Compound  Case  Functional  Remark  Thermodynamic threshold (T = 0 K) [eV]
gas-phase ion-pair formation e⁻ + Si(NMe2)(OMe)3 → Si(OMe)3⁺ + NMe2⁻ + e⁻  -  ωB97M-V//ωB97X-D3(BJ)  not checked against measurements  9.94
gas-phase ion-pair formation e⁻ + ZnCl(NMe2) → ZnCl⁻ + NMe2⁺ + e⁻  -  PBE0-D3(BJ)//ωB97X-D3(BJ)  not checked against measurements; a ground state's spin is unsure; the ion is taken intact, though it has a lower isomer  9.30
the gas-phase dissociative electron attachment e⁻ + α-terpinene → C7H9⁻ (SMILES CC1=CC=[C]CC1) + iPr  parent molecule: 1-isopropyl-4-methyl-1,3-cyclohexadiene  B2GP-PLYP-D3(BJ)//ωB97X-D3(BJ)  not checked against measurements  3.32
the gas-phase dissociative electron attachment e⁻ + ZnCl2(OMe2) → ZnCl2⁻ + Me2O  -  ωB97M-V//ωB97X-D3(BJ)  not checked against measurements  -0.37
the gas-phase dissociative ionization e⁻ + Te(CF3) → Te + CF3⁺ + 2 e⁻  -  B2GP-PLYP-D3(BJ)//ωB97X-D3(BJ)  not checked against measurements  11.14
dissociative electron capture by gaseous SnF2(NH2)2 to give SnF(NH2)2 + F⁻  -  CCSD(T)//ωB97X-D3(BJ)  not checked against measurements  1.64
dissociative ionization of gaseous CF3CHF into CF3CH + F⁺ + 2 e⁻ by electron impact  parent molecule: 1,2,2,2-tetrafluoroethyl radical  CCSD(T)//ωB97X-D3(BJ)  not checked against measurements  22.45
gas-phase reaction e + Co(O)H2 → CoH2⁺ + O + 2e with rearrangement of the fragment ion  -  B2GP-PLYP-D3(BJ)//ωB97X-D3(BJ)  not checked against measurements; the double hybrid and the other functionals disagree; spin-contaminated; a species has a lower, rearranged form; the neutral has a lower form  8.99
gas-phase ion-pair formation e⁻ + InMeF(dmp) → InF(dmp)⁺ + CH3⁻ + e⁻  dmp: 3-dimethylaminopropyl  r2SCAN-D4//ωB97X-D3(BJ)  not checked against measurements  8.63
SeF3⁺ formation from gas-phase SeF4 (e⁻ + SeF4 → SeF3⁺ + F + 2e⁻)  -  CCSD(T)//ωB97X-D3(BJ)  not checked against measurements  12.63
ionizing electron–RhF2(OH) collision in the gas phase that yields the RhF2 cation, a neutral OH fragment and 2 free electrons  -  B2GP-PLYP-D3(BJ)//ωB97X-D3(BJ)  not checked against measurements  12.77
gas-phase dissociative electron attachment e⁻ + Ge(NHMe)4 → Ge(NHMe)3⁻ + NHMe  -  r2SCAN-D4//ωB97X-D3(BJ)  not checked against measurements  1.55
dissociative electron capture by gaseous Ru(O)H to give RuO + H⁻  -  r2SCAN-D4//ωB97X-D3(BJ)  not checked against measurements  2.13
gas-phase dissociative electron attachment e⁻ + SnCl3(OSiMe3) → SnCl2(OSiMe3) + Cl⁻  -  r2SCAN-D4//ωB97X-D3(BJ)  not checked against measurements  -0.04
O⁻ + AsOBr⁺ ion-pair channel of gas-phase AsO2Br under electron impact  -  CCSD(T)//ωB97X-D3(BJ)  not checked against measurements  12.13
gas-phase DEA reaction e⁻ + IrF → Ir + F⁻  -  CCSD(T)//ωB97X-D3(BJ)  not checked against measurements; includes a large, rough spin-orbit shift  0.68
gas-phase dissociative ionization e⁻ + acnac → CH3NCCHC(O)CH3 + CH3⁺ + 2 e⁻  parent molecule: the neutral radical of the 4-methylamino-3-penten-2-onato ligand  r2SCAN-D4//ωB97X-D3(BJ)  not checked against measurements  11.67
dissociative (e,2e) ionization of gas-phase Rh(N2) to N2⁺ and neutral Rh  -  ωB97M-V//ωB97X-D3(BJ)  not checked against measurements; unsure, as CCSD(T) disagrees; a ground state's spin is unsure; an atom's spin-orbit lowering may be too small  16.92
ionizing electron–CF3CHFCHF2 collision in the gas phase that yields the CHF2CHF cation, a neutral CF3 fragment and 2 free electrons  parent molecule: 1,1,1,2,3,3-hexafluoropropane  CCSD(T)//ωB97X-D3(BJ)  -  13.34
gas-phase dissociative electron attachment e⁻ + Hmmp → mmp + H⁻  parent molecule: 1-methoxy-2-methyl-2-propanol, mmp: 1-methoxy-2-methyl-2-propoxyl radical  r2SCAN-D4//ωB97X-D3(BJ)  not checked against measurements  3.53
the gas-phase dissociative electron attachment e⁻ + ZrOCl2 → ZrOCl + Cl⁻  -  ωB97M-V//ωB97X-D3(BJ)  not checked against measurements  1.54
gas-phase ion-pair formation e⁻ + BCl2(OSiMe3) → BCl2⁺ + OSiMe3⁻ + e⁻  -  ωB97M-V//ωB97X-D3(BJ)  not checked against measurements  10.88
dissociative ionization of gaseous AlCl(NH2)2 into Al(NH2)2 + Cl⁺ + 2 e⁻ by electron impact  -  CCSD(T)//ωB97X-D3(BJ)  not checked against measurements  18.14
NbOF2⁺ formation from gas-phase NbOF3 (e⁻ + NbOF3 → NbOF2⁺ + F + 2e⁻)  -  ωB97M-V//ωB97X-D3(BJ)  not checked against measurements  15.01
gas-phase dissociative electron attachment e⁻ + MoCp2Br2 → MoCp2Br⁻ + Br  -  PBE0-D3(BJ)//ωB97X-D3(BJ)  not checked against measurements  1.27
the gas-phase dissociative ionization e⁻ + SiMeBr3 → SiBr3⁺ + CH3 + 2 e⁻  -  PBE0-D3(BJ)//ωB97X-D3(BJ)  not checked against measurements  11.37
gas-phase dissociative ionization e⁻ + ReMe3 → ReMe2 + CH3⁺ + 2 e⁻  -  ωB97M-V//ωB97X-D3(BJ)  not checked against measurements  12.27
gas-phase dissociative ionization e⁻ + InBr3(SMe2) → InBr2(SMe2)⁺ + Br + 2 e⁻  -  ωB97M-V//ωB97X-D3(BJ)  not checked against measurements  10.02
dissociative ionization of gaseous GaHFCl into GaFCl + H⁺ + 2 e⁻ by electron impact  -  ωB97M-V//ωB97X-D3(BJ)  not checked against measurements  16.77
gas-phase ion-pair formation e⁻ + Ir(acac)(cod) → Ir(acac)⁻ + cod⁺ + e⁻  acac: acetylacetonato, cod: 1,5-cyclooctadiene  PBE0-D3(BJ)//ωB97X-D3(BJ)  not checked against measurements; a ground state's spin is unsure  12.88
Fe(CO)⁺ formation from gas-phase FeBr(CO) (e⁻ + FeBr(CO) → Fe(CO)⁺ + Br + 2e⁻)  -  CCSD(T)//ωB97X-D3(BJ)  not checked against measurements  11.06
dissociative electron capture by gaseous IrH2Cl2 to give IrHCl2 + H⁻  -  CCSD(T)//ωB97X-D3(BJ)  not checked against measurements  2.01